Calculated properties

- HgGeO3 (No. 155), biaxially strained by -3% in the (0001) plane: PBEsol (remark: doubtful) DOS near EF (about ±0.2 eV) 0.035 states/eV per atom
- CoNi2Si6 (No. 139), strained +4.5% in shear between [001] and [100]: RPBE DOS near EF (about ±0.2 eV) 0.175 states/eV per atom
- Mn2P2S3Te3, sheet: PW91 DOS near EF (about ±0.2 eV) 0.340 states/eV per atom, spin polarisation in the vicinity of the Fermi level 48.47 %, maximum local spin moment 4.038 μB
- Ga2BC2 (No. 139): PBE DOS near EF (about ±0.2 eV) 0.150 states/eV per atom
- SrMgCuSb2 (No. 156): LAK DOS near EF (about ±0.2 eV) 0.447 states/eV per atom
- Ru2RhPt (No. 156), uniaxially strained by -2.4% along [1-100]: PBE (remark: doubtful: the k-mesh, or the interpolation on it, may be too coarse) DOS near EF (about ±0.2 eV) 1.200 states/eV per atom
- GaIn2 (No. 139): LAK DOS near EF (about ±0.2 eV) 0.366 states/eV per atom
- TaZrS3Te (No. 156), under an applied pressure of 0.5 GPa: PBE DOS near EF (about ±0.2 eV) 0.553 states/eV per atom
- CoPdNi2Ge4 (Pm), -2.4% biaxial strain in the (001) plane: PBEsol DOS near EF (about ±0.2 eV) 0.332 states/eV per atom, energy difference ΔE with respect to the unstrained lattice 12.14 meV/atom, average in-plane normal stress (+ tensile, − compressive) -5.964 GPa
- TaNbAl6 (C2/m): LDA DOS near EF (about ±0.2 eV) 0.136 states/eV per atom
- NbMoCo6 (No. 187), uniaxially strained by -3.6% along [11-20]: PBE DOS near EF (about ±0.2 eV) 0.827 states/eV per atom, spin polarisation in the vicinity of the Fermi level 4.78 %, maximum local spin moment 0.461 μB, energy difference ΔE with respect to the unstrained lattice 17.67 meV/atom, σ_uniaxial (tensile > 0) -13.72 GPa
- silver (Ag): LDA DOS near EF (about ±0.2 eV) 0.256 states/eV per atom, mean Fermi velocity ⟨vF⟩ 14.37 10⁵ m/s